Calculated properties

Task: estimate the DFT-PBEsol result for the band of the skeletal bend at N bonded to two C and Hf (mixed with the skeletal bend at Hf bonded to three N and Si; the higher in wavenumber of 2 such; 2 modes per cell) at the reacting site after the step Si-H* + Hf(NEtMe)4 → Si-Hf(NEtMe)3* + HNEtMe on Si(100)-(2×1), with one H on each dimer atom (1.2 nm² cell) (remark: not checked against measurements; the product may have lower forms).
Answer: out-of-plane IR intensity per cell 7.2 km/mol